Formula & Space group & System & Theory & Remark & Substitution energy [eV] \\
\hline
Pd5ScTe & P4/mmm, No. 123 & Br substitutional on Te, 1 of 4 replaced & DFT-r2SCAN & - & 1.19 \\
B2Ru & Pmmn, No. 59 & Sb substitutional on Ru, 1 of 8 replaced & DFT (LDA) & doubtful: it includes the strain energy of another functional's geometry & 6.60 \\
Al3B2Ru4 & P4/mmm, No. 123 & Ga substitutional on Al (next to 2 Al, 4 B and 8 Ru), 1 of 12 replaced & r²SCAN+SOC & - & 1.35 \\
AlGaInSb3 & Amm2, No. 38 & Ge substitutional on Al, 1 of 4 replaced & r²SCAN+rVV10 & - & 0.35 \\